[rMS-RPBEl] C15 NbCo₂ [Fd-3m]: density of states within about 0.4 eV of the Fermi level = 1.437 states/eV per atom
[LDA] NbIr₈ [I4/mmm] (remark: doubtful: it includes the strain energy of another functional's geometry): formation energy = -0.22 eV/atom
[r2SCAN] GaAl₆As₆Sb [R3m], neutral Sb_As (site 1 of 6), cell size N_atoms = 42: mean outward shift of the defect site's first shell of neighbours = 0.135 Å, largest shift of a host atom = 0.141 Å
[HSE06+D3(BJ)] ordered WTe₀.₇₅S₁.₂₅ [Pm]: formation energy = -0.57 eV/atom
[r²SCAN+SOC] CaLa₅ [P4/mmm], (110) surface plane, 10.3 Å thick layer: work function = 2.75 eV
[r2SCAN] CaZnO₂ [Pnma], Bi_Ca, 1/8 substitution: lattice constant a = 5.632 Å, lattice constant b = 3.220 Å, lattice constant c = 10.81 Å, mean distance from the doped site to its 7 nearest neighbours = 2.481 Å, change in volume per atom = 3.076 %
[r²SCAN+SOC] WIrRh [P2₁/m], (010) surface plane, 8.7 Å thick layer (remark: doubtful: it includes the strain energy of another functional's geometry): surface energy = 2.73 J/m2
[HSE12s] LiNbO3-type zinc metastannate, Hf_Sn, 1/8 substitution: theoretical widest gap near the Fermi level = 3.900 eV, theoretical gap between filled and empty levels = 3.900 eV; vs lab value: undoped ZnSnO3 (R3c): band gap = 3.4 eV
[HSE06] CaMgTi₂O₆ [R3], Ga_Mg, 1/4 substitution: theoretical widest gap near the Fermi level = 4.725 eV, theoretical gap between filled and empty levels = 0.256 eV, net spin moment of the cell = 1 μB, largest spin moment on one atom = 0.156 μB
[r2SCAN] MgPtO₃ [R3c], Cu_Mg, 1/8 substitution: reflectance at 589 nm = 32.87 %, refractive index at 589 nm = 3.617, refractive index at 193 nm = 1.226, extinction coefficient at 193 nm = 1.207
[PBEsol] Zr2TaC2N [P3m1], (11-20) surface, 9.7 Å film: work function = 3.33 eV
[PBEsol] ZrTa2C3 [C2/c], neutral H interstitial, 36-atom cell: density of states within about 0.4 eV of the Fermi level = 0.277 states/eV per atom
[optB88-vdW] WCo [R-3m], (11-20) surface plane, 5.4 Å thick layer (remark: doubtful: it includes the strain energy of another functional's geometry): surface energy = 2.78 J/m2
[vdW-DF2] Rh₂NiPtGe₂ [P-4m2]: density of states within about 0.4 eV of the Fermi level = 0.523 states/eV per atom, energy of mixing from RhPtGe and RhNiGe in the F-43m structure = 9.942 meV/atom
[rev-vdW-DF2] LaPdGe₂ [Cmcm] (remark: doubtful: it includes the strain energy of another functional's geometry): formation energy = -0.80 eV/atom
[optB88-vdW] SbS₂ [C2/m], atomically thin sheet, 1-layer: electron affinity = 3.67 eV
[r²SCAN+rVV10] Y₂FeIrGa₄ [Amm2] (remark: not the ground state): net magnetic moment = 0.34 μB/atom
[MACE-MPA-0+D3(BJ) (machine-learned potential)] MoSSe [Pmmn], atomically thin sheet, number of layers: 4: cleavage energy = 0.56 J/m2
[r2SCAN] AuCrTe₂ [R-3m]: volume = 28.4 Å³/atom
[PBEsol] InGa2As3 [C2], (100) surface, 12.3 Å film: ionization energy = 4.85 eV
[LAK] MgTl₂SiSe₄ [I-42m], (100) surface plane, 4.0 Å thick layer (remark: doubtful: it includes the strain energy of another functional's geometry): surface energy = 0.25 J/m2
[r²SCAN+rVV10] SnGeSeS [Pc]: density = 5.183 g/cm³, mean distance to the nearest neighbour = 2.509 Å, lattice constant a = 7.729 Å, lattice constant b = 4.536 Å, lattice constant c = 11.05 Å, β of the conventional cell = 90.97 °
[r²SCAN+SOC] TaNb₁₄Rh [P4/mmm], neutral Rh_Nb (site 5 of 5), 32-site supercell, all Δμ = 0 relative to the elemental phases (remark: doubtful: it includes the strain energy of another functional's geometry): formation energy = -0.93 eV
[PBEsol] Y₂ZnIn [Fm-3m], (110) surface plane, 5.1 Å thick layer: density of states within about 0.2 eV of the Fermi level = 1.070 states/eV per atom